transition-state theory on RPBE with r2SCAN+rVV10's prefactor run on a single Ru adatom on Cu(111) with Ga in a quarter of its top layer (remark: not checked against measurements; the added element's arrangement is assumed; the prefactor is assumed, and may be tenfold off) finished: rate per path of exchange with a surface atom (25 °C) = 39000 s⁻¹, rate per path of exchange with a surface atom (100 °C) = 1.4e+06 s⁻¹, rate per path of exchange with a surface atom (250 °C) = 8.1e+07 s⁻¹, rate per path of exchange with a surface atom (400 °C) = 7.7e+08 s⁻¹